DFT results

## SiClOC(CH<sub>3</sub>)(CHC(CH<sub>3</sub>)(O)) adsorbed on Si-terminated CoSi<sub>2</sub>(111)
rev-vdW-DF2 results
d(O_ads–Si_surf), shortest: 1.73 Å
d(C_ads–Co_surf), shortest: 2.29 Å
d(C_ads–Si_surf), shortest: 1.95 Å
d(Si_ads–Co_surf), shortest: 2.19 Å
shortest Si(adsorbate)–Si(surface) bond length: 2.46 Å
max. C-C bond length (adsorbate): 1.52 Å

## CO2 adsorbed on bare NiSi(010), in the setting Pnma, whose b is the shortest axis, coverage 0.89 per nm², intact
rev-vdW-DF2 results
remark: may include a relaxation of the slab itself; the thin slab distorts; the surface is metastable, as it has a lower form
length of the shortest adsorbate-to-surface O-Si bond: 1.70 Å